Computed values

We ran r²SCAN+rVV10 on the (131) LaSnBi surface (Cmcm) and found that its vacuum work function is 3.8 eV. We ran r²SCAN+rVV10 on Ca₅Ge₂Bi (I4/mcm) and found that its crystallographic density D_x is 4.07 g/cm³, its energy above the lowest-energy combination of other phases is -17 meV/atom, its atomization energy per atom is 3.59 eV/atom and its Fermi-level density of states is 0.06 per eV per atom. We ran r2SCAN meta-GGA on the (10-1) Ag₁₆Cu₈IrP₇Se₃₂ surface (P1) and found that its E_surf is 0.2 J m⁻². When AgZnInTe₃ (Cm) is calculated with HSE06 hybrid DFT, the theoretical lowest direct bandgap is 0.97 eV. We ran r2SCAN meta-GGA on Sr₂Hf₃S₈ (C2/m) and found that its elastic shear modulus is 22 GPa and its Young's modulus (Y) is 58 GPa. When BiPd₂Te₂ (P6₃/mmc) is calculated with r2SCAN meta-GGA, the elastic shear modulus is 17 GPa and the Young's modulus (Y) is 45 GPa. We ran r2SCAN meta-GGA on dilute-limit Cu incorporation in Co₆Ge₂Si (Amm2) and found that its enthalpy of dissolution per Cu atom is 0.15 eV, its E_sol(Cu) at the solubility limit is 0.15 eV, its relaxation volume of the Cu solute is 0.7 Å^3 and its enthalpy of solution at saturation relative to that from the pure element is 0.00 eV. When the (101) surface of LaBO3 (Pnma) is calculated with HSE06, as a correction to r²SCAN, the EA (HSE06) is -0.05 eV and the IP (HSE06) is 6.62 eV.